Crystal & Space group & System & Functional & Remark & Result \\
\hline
NiAl (CsCl-type) Σ9[1$\bar{1}$0](221) STGB with Mn on Ni sites & - & solute coverage 4.06 atoms/nm² & DFT-LDA & a lower structure may exist & magnetic moment of the Mn solute 2.31 μB \\
a-GaZnO (Ga:Zn = 5:1) & - & O atom (bonded to 2 Ga and 1 Zn; 3.62 Å from the defect) at interstitial H (charge -1; as a hydroxyl; nearest metals Ga at 2.3 Å, Ga at 2.4 Å, Ga at 2.6 Å, Ga at 2.7 Å and Zn at 3.1 Å) & r2SCAN meta-GGA & such values missed their lab check; a learned potential made the glass; metals trap two of the electrons & quadrupole coupling C_Q of ¹⁷O 5.25 MHz; field-gradient asymmetry η 0.59 \\
aqueous conversion of [Au(C2HO4)(H2O)3]²⁺ (square planar, singlet, ligand bound by 1 carboxyl O, protonated at carboxyl O) to [Au(C2H2O4)(OH)(H2O)2]²⁺ (square planar, singlet, ligand bound by 1 carboxyl O, protonated at carboxyl O ×2) & - & balanced by liquid water; ligand, in any protonation state: oxalate & LC-ωPBE-D3(BJ)/SMD//B3LYP-D4 with no outer waters & not checked against measurements & standard Gibbs energy change at 25 °C 3.0 kJ/mol \\
bare MgO(100) & - & one impact of a neutral 50 eV Ar atom, incident along the normal, on a line that passes 0.62 Å from O at the top and 1.48 Å from Mg at the top, slab at 0 K, depths below the host's highest atom, negative above it & r2SCAN molecular dynamics & one trajectory, not a mean & distance from the projectile to its nearest atom (at 0.8 fs) 3.82 Å; distance from the projectile to its nearest atom (at 5 fs) 3.18 Å; distance from the projectile to its nearest atom (at 9.2 fs) 2.55 Å; distance from the projectile to its nearest atom (at 13.4 fs) 1.95 Å; distance from the projectile to its nearest atom (at 18 fs) 1.51 Å; distance from the projectile to its nearest atom (at 20.1 fs) 1.45 Å \\
In-Ga-Zn oxide (amorphous, 1:4:1 metal atomic ratio) & - & O atom (neighbours Ga at 1.85 Å (which has 4 O), Zn at 1.97 Å (4 O), Ga at 2.09 Å (5 O), In at 2.21 Å (5 O)), quenched sample no. 5, free of defects, convolved with a 1 eV broadening function, energies calibrated on the observed peak of ZnO & LAK with a full core hole on r2SCAN geometries & not checked against measurements; a learned potential made the glass & peak cross-section of the O K-edge absorption (1st of 2 peaks) 1.22 Mb; peak cross-section of the O K-edge absorption (2nd of 2 peaks) 0.70 Mb \\
hydroxylated monoclinic HfO2(001), with 7.6 bridging OH per nm² & - & band of the Hf-O stretch of OH bonded to two Hf (mixed with the antisymmetric Hf-O stretch of O bonded to three Hf; bend of OH bonded to two Hf; one mode per cell) at the reacting site before the step O-H* + (O)2HfCl2* → (O)3HfCl* + HCl (earlier: HfCl4 binds at O-H and loses Cl as HCl, then the grafted group loses Cl as HCl to another O-H; one surface proton had also moved), 1.1 nm² cell & rev-vdW-DF2 & such values missed their lab check in r2SCAN+rVV10; less sure, as it couples to atoms that were held & harmonic wavenumber 415 cm-1 \\
the (11-25)[1-100] symmetric tilt grain boundary in hcp Zr & - & - & RPBE & not checked against measurements; the work of separation may be too high; may not be converged; may depend on the cell's size; the boundary is a wide layer & work of separation 2.72 J/m² \\
In-Ga-Zn oxide (amorphous, 4:1:1 metal atomic ratio) & - & In atom (bonded to 5 O at 2.01 to 2.19 Å), quenched structure 7, no defects & r2SCAN meta-GGA & such values missed their lab check, which had only other elements; a learned potential made the glass & quadrupole coupling C_Q of ¹¹⁵In 291 MHz; field-gradient asymmetry η 0.87 \\
MoF$_{6}$(ads) → MoF$_{5}$(ads) + F(ads) on Si-terminated Mo$_{3}$Si(110), N(CH$_{3}$)$_{2}$-precovered at 3.0 nm⁻² & - & 1.35 nm² of surface per periodic cell & harmonic transition-state theory on optB88-vdW//rev-vdW-DF2 & the same calculation in rev-vdW-DF2 missed its lab check on clean surfaces' barriers; the layer rearranges into a higher form than its reference, and a lower one may exist; may be too fast, as any rise to the separated fragments isn't counted & log10 of the forward rate constant in s⁻¹ (200 °C) 5.5; log10 of the forward rate constant in s⁻¹ (300 °C) 6.7; log10 of the forward rate constant in s⁻¹ (400 °C) 7.5 \\
Si2N2O & Cmc21 & B on Si's site next to O on N's site, in its lowest form at each charge & DD-r2SCAN & the supercell may bias an open shell's anisotropy; not checked against measurements & lowest principal value of the elastic dipole (positive if it expands the crystal) (charge +1, Fermi level at the valence band top) -14.5 eV; middle principal value of the elastic dipole (positive if it expands the crystal) (charge +1, Fermi level at the valence band top) -8.9 eV; highest principal value of the elastic dipole (positive if it expands the crystal) (charge +1, Fermi level at the valence band top) 0.4 eV \\
a 3-atom Mn cluster on β-Si3N4(10-10) with 4.5 NH2 and 4.5 NH per nm² & - & unreacted with the surface & GGA-PBEsol & the same calculation in r2SCAN+rVV10 missed its lab check; may include a change of the surface itself; its magnetic state differs between methods & energy of the heaped or upright form less the flat-lying form -0.16 eV \\
rutile TiO2 with 1 La for Ti and 1 Sb for Ti in 16 formula units & - & lowest arrangement found, stress-free, space group P1, the ideal rutile cell's axes a ≤ b & r2SCAN+rVV10 & not checked against measurements; the rutile cell is partly reconstructed; the rutile cell can't hold a distortion that may lower it; the cell is polar, so this may be a frozen ferroelectric's response; undoped rutile TiO2 comes out much too soft; includes local shifts around the defects & ionic polarization from formal charges 13.8 μC/cm² \\
ordered Hf$_{0.5}$Zr$_{0.5}$O$_{2}$ & Pc & N–Y complex (N$_{O}$–Y$_{Hf}$), polar orthorhombic, layer-by-layer Hf/Zr ordering on (001), defect charge 0, O site (nearest neighbors: 2 Zr at 2.04–2.16 Å, 1 Hf at 2.13 Å) & r2SCAN meta-GGA & - & Bader charge of O (one atom 4.2 Å from the defect's centre) -1.34 e; Bader charge of O (one atom 5.6 Å from the defect's centre) -1.32 e \\
sapphire (Al$_{2}$O$_{3}$) & - & Hf–vacancy complex (Hf$_{Al}$–V$_{Al}$), charge -1, spin 1/2, about C1 symmetry, nucleus: O with 4 Al at 1.86 to 2.02 Å, 2.5 Å from the atom with the most spin & HSE06 hybrid DFT & - & principal ¹⁷O hyperfine value (smallest in size) 2.05 MHz; principal ¹⁷O hyperfine value (middle in size) 2.15 MHz; principal ¹⁷O hyperfine value (largest in size) -52.0 MHz; core-polarization part of the isotropic ¹⁷O hyperfine coupling 14.8 MHz \\
gas-phase proton-transfer reaction SiCl$_{4}$ + CH$_{3}$C(O)OH → SiCl$_{3}$OC(CH$_{3}$)(O) + HCl & - & - & ωB97X-D3(BJ) & - & Si-Cl distance (reacting bond in the first reactant) 2.02 Å; Si-Cl Mayer bond order (reacting bond in the first reactant) 1.25; Hirshfeld charge on the Si in the first reactant 0.34 e; H-O distance (reacting bond in the second reactant) 0.97 Å; H-O Mayer bond order (reacting bond in the second reactant) 0.95 \\
the gas-phase insertion AlH(CH3)2 + GeH2 → Al(GeH3)(CH3)2 & - & - & PBE0-D3(BJ)//ωB97X-D3(BJ) & - & reaction enthalpy at 298 K -201.9 kJ/mol \\
[MoO$_{4}$]²⁻ + H$_{3}$PO$_{4}$ ⇌ [MoO$_{3}$(HPO$_{4}$)]²⁻ + H$_{2}$O in water & - & ligand, in any protonation state: phosphate & PBE0-D3(BJ)/SMD//B3LYP-D4 with no outer waters & not checked against measurements, and ωB97M-V/SMD's mean absolute error on binding constants is 9.3 log units & log10 of the equilibrium constant at 25 °C 9.2 \\
polar orthorhombic (Pca21) Hf0.5Zr0.5O2 with N on 3.12% of the anion sites and compensating vacancies on 1.56% of the O sites & - & clamped to the polar phase's (111) plane at -2% biaxial strain, in its own lowest orientation, one quasi-random Hf16Zr16O61N2 cell & r2SCAN meta-GGA & not checked against measurements & shortest edge of the pseudocubic cell 5.031 Å; middle edge of the pseudocubic cell 5.058 Å; longest edge of the pseudocubic cell 5.222 Å \\
aqueous equilibrium [Ag(SO4)(H2O)3]⁻ ⇌ [Ag(SO4)(OH)]²⁻ + 2 H2O + H⁺ & - & ligand, in any protonation state: sulfate & LC-ωPBE-D3(BJ)/SMD//B3LYP-D4 with no outer waters and a literature proton hydration energy & the same calculation in ωB97M-V/SMD missed its lab check; the method's mean absolute error on like measurements is 4.1 log units; a structure keeps a stray imaginary mode & pKa at 25 °C 12.3 \\
N(CH$_{3}$)$_{2}$(ads) → CH$_{3}$NCH$_{2}$(ads) + H(ads) on Si-terminated Mo$_{5}$Si$_{3}$(110) & - & - & optB88-vdW//rev-vdW-DF2 & the same calculation in rev-vdW-DF2 missed its lab check & activation barrier from the adsorbed reactant 1.58 eV \\
the reaction (CH3)3CNH2* → CH3C(CH2)(CH3)NH2* + H* on Ru(0001) precovered with 1.3 cod per nm² & - & 1.59 nm² cell, cod: 1,5-cyclooctadiene & optB88-vdW//rev-vdW-DF2 & the same calculation in rev-vdW-DF2 missed its lab check on clean surfaces' barriers & activation barrier from the adsorbed reactant 0.91 eV \\
wurtzite AlN & - & C–Zn complex (C$_{N}$–Zn$_{Al}$), energetically preferred configuration in each charge state & DD-r2SCAN & the pair may not be bound; not checked against measurements & transition level above valence band (-1/-2) 3.54 eV; pressure coefficient of the transition level's height above the valence band (-1/-2) 7 meV/GPa; pressure coefficient of the transition level's depth below the conduction band (-1/-2) 36 meV/GPa \\
CH$_{2}$C(O)CHC(O)O + O → CHC(O)CHC(O)O + OH reaction with all species adsorbed on Rh(100) & - & - & RPBE//rev-vdW-DF2 & not checked against measurements & reaction energy (each species adsorbed separately) 0.10 eV \\
bare monoclinic ZrO2(-111) & - & reaction GaMe3 → GaMe2* + Me* (dissociative adsorption), 1.33 nm² cell & RPBE//r2SCAN+rVV10 & not checked against measurements & adsorption energy before reaction (negative if bound) 0.19 eV; reaction energy (from the separated reactants to the product) 0.29 eV \\
ScAl & Pm-3m & Si migration by the vacancy mechanism, on Al's site, paired with a vacancy of Al & optB86b-vdW on r2SCAN geometries & the same calculation in r2SCAN missed its lab check; the whole cell distorts, so it may depend on the cell's size; an upper bound & activation energy of diffusion at a fixed vacancy concentration 2.26 eV \\
the reaction WBr5* → WBr4* + Br* on Si-terminated tetragonal WSi2(112) precovered with 4.8 CH3 per nm² & - & 1.24 nm² cell & rev-vdW-DF2 & this method missed its lab check on clean surfaces' barriers; the surface itself rearranges; the layer rearranges into a higher form than its reference, and a lower one may exist; any barrier to entering the layer is left out & energy of the transition state relative to the gas-phase reactant -0.43 eV \\
In-Ga-Zn oxide (amorphous, 2:1:1 metal atomic ratio) & - & Ga atom (bonded to 4 O; to 5 O without the defect; 3.07 Å from the defect) at an O vacancy holding two H (charge 0; as two H on metals; the missing O was bonded to 1 In, 2 Ga and 1 Zn; nearest metals Ga at 1.7 Å, Zn at 1.8 Å, In at 2.2 Å, Ga at 3.1 Å and In at 3.7 Å) & LAK on r2SCAN geometries & such values missed their lab check; a learned potential made the glass & quadrupole coupling C_Q of ⁷¹Ga 20.6 MHz \\
wet-etch step in which aqueous F⁻ breaks the Mo-O bond of the MoO$_{3}$ cluster model MoO$_{2}$(OH)-OMoO$_{2}$OH & - & without additional explicit water molecules, etchant 1 mol L⁻¹, route in which the metal binds the incoming group first & ωB97M-V/SMD//B3LYP-D4 & this method missed its lab check; includes the metal's uptake of water; the metal may hold too few waters; with so few waters the separated reactants lie too high, so the etchant seems too reactive; forms with a further bridge, which can be much lower, were left out & electronic energy of the reactant complex relative to the separated reactants -118.2 kJ/mol; electronic energy of the first transition state relative to the separated reactants (Mo-F forms and H transfer) -99.4 kJ/mol; electronic energy of the intermediate relative to the separated reactants (with the bond whole and a new group other than water on the metal) -141.8 kJ/mol; electronic energy of the product complex relative to the separated reactants -125.4 kJ/mol \\
HBr adsorbed on bare GaP(110) & - & coverage 0.80 per nm², intact & r2SCAN+rVV10 & at best metastable, as a reacted form is lower in r2SCAN+rVV10 & deformation energy of the surface 0.04 eV; deformation energy of the adsorbate 0.00 eV; interaction energy of the deformed adsorbate and surface -0.47 eV; nonlocal dispersion term of the adsorption energy -0.15 eV; zero-point energy change on adsorption 0.04 eV; highest harmonic wavenumber of the adsorbate 2542 cm-1 \\
ordered Sc$_{0.125}$Al$_{0.875}$N & Cm & Br substitutional on N (Br$_{N}$), ordered alloy, Wyckoff position 2a, coordinated by 4 Al at an average distance of 1.94 Å, chemical potentials referenced to the elemental phases & r2SCAN with HSE06 band edges & not converged with the cell's size; not checked against measurements & formation energy with Fermi level in mid gap 3.48 eV; most stable charge with Fermi level in mid gap 2 e \\
adsorbate-free Ge(100) with buckled Ge-Ge dimers in a p(2×2) arrangement & - & C atom (bonded to 3 H and C; one of 2 alike) of intact adsorbed Ru(EtCp)2, adsorbate coverage of 0.78 per nm² & r2SCAN on r2SCAN+rVV10 geometries & partly dissociated, with a bond stretched by over 18% & Bader charge of C (ground state) -0.04 e; Bader charge of C (with the core hole, counting its charge) -1.13 e; adsorbate's gain of Bader electrons with the core hole (which overstates the charge transfer) 0.24; range of the initial-state C 1s shifts over the like atoms (highest less lowest) 0.13 eV \\
gas-phase Cl/N(CH₃)₂ exchange between PtCl₂(CO)₂ and Al(N(CH₃)₂)3 yielding Pt(N(CH₃)₂)Cl(CO)₂ and Al(N(CH₃)₂)2Cl & - & - & collision-limit rate theory on ωB97M-V//ωB97X-D3(BJ) & not checked against measurements; no saddle was found, and the real rate may be far lower; one step's saddle wasn't found in DFT; the pair may be trapped as a complex & log10 of an upper bound on the rate constant in cm³ molecule⁻¹ s⁻¹ (100 °C, high-pressure limit) -9.8; log10 of an upper bound on the rate constant in cm³ molecule⁻¹ s⁻¹ (200 °C, high-pressure limit) -9.7; log10 of an upper bound on the rate constant in cm³ molecule⁻¹ s⁻¹ (300 °C, high-pressure limit) -9.7; log10 of an upper bound on the rate constant in cm³ molecule⁻¹ s⁻¹ (400 °C, high-pressure limit) -9.6 \\